Computed values

Crystal	Symmetry	Case	Theory	Remark	Result
monoclinic P21/c Hf0.5Zr0.5O2 with 12.5% cation-site Eu doping and 3.12% of O sites vacant for charge compensation	-	fully relaxed, single Hf14Zr14Eu4O62 SQS	r2SCAN+rVV10	-	mass per unit volume 7.848 g cm⁻³; effective infrared-active mode frequency 333 1/cm
copper dialuminide (CuAl2)	I4/mcm	random substitution of aluminum by gallium, 24.8 defects per 100 lattice sites, i.e. 37% of the Al sublattice	DFT-PBEsol	-	mass per unit volume 5.67 g cm⁻³; relative volume difference from the pristine crystal with the same number of sites (uncertain by 0.5 percentage points or more) 0.7 %
La-doped polar orthorhombic HfO2 (Pca2₁) with La on 6.25% of cation sites and charge-compensating vacancies on 1.56% of O sites	-	(111) epitaxial film, +3% biaxial strain, alloy modeled by one Hf30La2O63 SQS	r2SCAN+rVV10	-	mass per unit volume 9.866 g cm⁻³; effective infrared-active mode frequency 245 1/cm
monoclinic (P21/c) HfO2 with La on 3.12% of the cation sites and V on 3.12% of the cation sites	-	stress-free, one quasi-random Hf30LaVO64 cell	r2SCAN+rVV10	-	mass per unit volume 9.912 g cm⁻³; effective infrared-active mode frequency 323 1/cm
solid Fe(C11H18NS)(C5H5)	-	molecular crystal, space group P21/c, 4 formula units per primitive cell, an ordered model of a disordered crystal	rev-vdW-DF2	-	volumetric mass density 1.409 g cm⁻³; unit-cell length along the unique axis 7.698 angstrom
Ni3Si	Pm-3m	randomly placed Si vacancies, 5.8 per 100 lattice sites, or 23% of the Si sites, begun with parallel moments	DFT-PBEsol	-	mass per unit volume 8.09 g cm⁻³; relative volume difference from the pristine crystal with the same number of sites (uncertain by 0.5 percentage points or more) -2.0 %
tetragonal (P42/nmc) Hf0.5Zr0.5O2 with Gd on 6.25% of the cation sites, Ti on 3.12% of the cation sites and compensating vacancies on 1.56% of the O sites	-	stress-free, one quasi-random Zr15Hf14Gd2TiO63 cell	r2SCAN+rVV10	-	mass per unit volume 8.130 g cm⁻³; effective infrared-active mode frequency 220 1/cm
Ba-doped tetragonal (P42/nmc) Hf0.5Zr0.5O2 with Ba on 6.25% of cation sites and compensating vacancies on 3.12% of O sites	-	Hf15Zr15Ba2O62 SQS supercell, one configuration, matched to the polar phase's (001) plane at 0% biaxial strain, own lowest-energy orientation	r2SCAN+rVV10	the tetragonal cell is distorted, and is tetragonal only on average	mass per unit volume 8.071 g cm⁻³; effective infrared-active mode frequency 269 1/cm
solid Cu(tmeda)(C6F12O3) (C6F12O3 has SMILES [O-]C(OC([O-])(C(F)(F)F)C(F)(F)F)(C(F)(F)F)C(F)(F)F)	-	P1 molecular crystal, primitive cell of 2 formula units	rev-vdW-DF2	-	volumetric mass density 1.897 g cm⁻³
monoclinic (P21/c) Hf0.5Zr0.5O2 with S on 1.56% of the anion sites	-	fully relaxed, single Hf16Zr16O63S SQS	r2SCAN+rVV10	-	mass per unit volume 8.006 g cm⁻³; effective infrared-active mode frequency 340 1/cm
solid Cr(C15H39N4Si3) (C15H39N4Si3 has SMILES C[Si](C)(C)[N-]CCN(CC[N-][Si](C)(C)C)CC[N-][Si](C)(C)C)	-	P21/c molecular crystal with 4 formula units in the primitive unit cell	rev-vdW-DF2	-	volumetric mass density 1.175 g cm⁻³; unit-cell length along the unique axis 15.611 angstrom
nickel monoaluminide (NiAl)	Pm-3m	random substitution of aluminum by zirconium, 6.1 defects per 100 lattice sites, i.e. 12% of the Al sublattice	DFT-PBEsol	-	mass per unit volume 6.32 g cm⁻³; relative volume difference from the pristine crystal with the same number of sites (uncertain by 0.5 percentage points or more) 5.4 %
solid Al(C8H11N2)2(Me) (C8H11N2 has SMILES CC(C)N=Cc1ccc[n-]1)	-	P21/c molecular crystal with 8 formula units in the primitive unit cell	rev-vdW-DF2	-	volumetric mass density 1.199 g cm⁻³; unit-cell length along the unique axis 9.255 angstrom
Ba-doped polar orthorhombic HfO2 (Pca2₁) with Ba on 6.25% of cation sites and charge-compensating vacancies on 3.12% of O sites	-	(001) epitaxial film, -2% biaxial strain, alloy modeled by one Hf30Ba2O62 SQS	r2SCAN+rVV10	-	mass per unit volume 10.458 g cm⁻³; effective infrared-active mode frequency 315 1/cm
solid Mo(iPr-amd)(C5Me5)(C3H9NSi) (C3H9NSi has SMILES C[Si](C)(C)[N-2])	-	P21/c molecular crystal with 8 formula units in the primitive unit cell	rev-vdW-DF2	-	volumetric mass density 1.284 g cm⁻³; unit-cell length along the unique axis 17.134 angstrom
molybdenum (Mo)	Im-3m	random substitution of molybdenum by germanium, concentration of 3.0 per 100 host sites	DFT-PBEsol	-	mass per unit volume 10.4 g cm⁻³; relative volume difference from the pristine crystal with the same number of sites (uncertain by 0.5 percentage points or more) -0.2 %
solid Al(CNtBu)(tBu)3	-	P21/c molecular crystal with 8 formula units in the primitive unit cell	rev-vdW-DF2	-	volumetric mass density 0.961 g cm⁻³; unit-cell length along the unique axis 12.100 angstrom
monoclinic HfO2, space group P21/c, with Ca on 3.12% and Ta on 6.25% of cation sites	-	fully relaxed, single Hf29Ta2CaO64 SQS	r2SCAN+rVV10	-	mass per unit volume 10.010 g cm⁻³; effective infrared-active mode frequency 342 1/cm
NiSi	Pnma	randomly placed Nb atoms on Ni sites, 3.1 per 100 lattice sites, or 6% of the Ni sites	DFT-PBEsol	-	mass per unit volume 6.07 g cm⁻³; relative volume difference from the pristine crystal with the same number of sites (uncertain by 0.5 percentage points or more) 2.9 %
solid-phase Mn(C9H9S)(CO)3	-	P21/m molecular crystal with 2 formula units in the primitive unit cell	rev-vdW-DF2	-	volumetric mass density 1.674 g cm⁻³; unit-cell length along the unique axis 9.081 angstrom; frequency of the lowest optical mode at the Γ point 49 1/cm
aluminum (Al)	Fm-3m	random substitution of aluminum by zirconium, concentration of 5.8 per 100 host sites	DFT-PBEsol	-	mass per unit volume 3.07 g cm⁻³; relative volume difference from the pristine crystal with the same number of sites (uncertain by 0.5 percentage points or more) 2.3 %
solid La(C9H15O2)3(phen) (C9H15O2 has SMILES CC(C)C(=O)C=C([O-])C(C)C)	-	hypothetical molecular crystal, P21/c, primitive cell containing 4 f.u., structure prototype: the Dy analog	rev-vdW-DF2	-	volumetric mass density 1.326 g cm⁻³; unit-cell length along the unique axis 24.538 angstrom
monoclinic (P21/c) ZrO2 with N on 3.12% of the anion sites and Cl on 3.12% of the anion sites	-	stress-free, Zr32O60N2Cl2 cell	r2SCAN+rVV10	-	mass per unit volume 5.801 g cm⁻³; effective infrared-active mode frequency 341 1/cm
Al3Sc	Pm-3m	randomly placed Cu atoms on Al sites, 12.0 per 100 lattice sites, or 16% of the Al sites	DFT-PBEsol	-	mass per unit volume 3.63 g cm⁻³; relative volume difference from the pristine crystal with the same number of sites (uncertain by 0.5 percentage points or more) -3.0 %
cobalt disilicide (CoSi2)	Fm-3m	random substitution of cobalt by nickel, 25.1 defects per 100 lattice sites, i.e. 75% of the Co sublattice	DFT-PBEsol	-	mass per unit volume 4.97 g cm⁻³; relative volume difference from the pristine crystal with the same number of sites (uncertain by 0.5 percentage points or more) 2.3 %
solid Mg2(C9H21Si2)4 (C9H21Si2 has SMILES C[Si](C)(C)C=C[CH-][Si](C)(C)C)	-	P21 molecular crystal, primitive cell of 2 formula units	rev-vdW-DF2	-	volumetric mass density 1.018 g cm⁻³; unit-cell length along the unique axis 12.737 angstrom
amorphous solid W60B15N25	-	generated by melt quenching	DFT-PBEsol	some light atoms bonded to each other; a learned potential made the glass	gravimetric density 15.7 g cm⁻³
solid Cr(C8H11N)(CO)3 (C8H11N has SMILES CN(C)c1ccccc1)	-	P-1 molecular crystal with 4 formula units in the primitive unit cell	rev-vdW-DF2	-	volumetric mass density 1.567 g cm⁻³; frequency of the lowest optical mode at the Γ point 26 1/cm
tetragonal (P42/nmc) ZrO2 with Sn on 6.25% of the cation sites	-	clamped to the polar phase's (001) plane at 0% biaxial strain, in its own lowest orientation, one quasi-random Zr30Sn2O64 cell	r2SCAN+rVV10	-	mass per unit volume 6.119 g cm⁻³; effective infrared-active mode frequency 192 1/cm
Be-doped tetragonal (P42/nmc) HfO2 with Be on 3.12% of cation sites and compensating vacancies on 1.56% of O sites	-	Hf31BeO63 SQS supercell, one configuration, matched to the polar phase's (111) plane at -2% biaxial strain, own lowest-energy orientation	r2SCAN+rVV10	the tetragonal cell is distorted, and is tetragonal only on average	mass per unit volume 10.384 g cm⁻³; effective infrared-active mode frequency 261 1/cm
dicobalt silicide (Co2Si)	Pnma	antisite mixing between the sublattices, S = 0.74, where S = 1 is full order and S = 0 a random alloy, magnetic moments started ferromagnetic	DFT-PBEsol	-	mass per unit volume 7.75 g cm⁻³; relative volume difference from the pristine crystal with the same number of sites (uncertain by 0.5 percentage points or more) 2.0 %
solid Mn(C7H11)(CO)3 (C7H11 has SMILES C=C(C)[CH-]C(=C)C)	-	P21/m molecular crystal with 2 formula units in the primitive unit cell	rev-vdW-DF2	-	volumetric mass density 1.584 g cm⁻³; unit-cell length along the unique axis 13.193 angstrom; frequency of the lowest optical mode at the Γ point 24 1/cm